DFT results

| crystal | space group | method | ΔEf [eV/atom] |
|---|---|---|---|
| monoclinic Cu16Cd7GeSi8S32 | Cm, No. 8 | DFT-HSE06 | -0.63 |
| Cu2HfGa | P63/mmc | r2SCAN+rVV10 | -0.33 |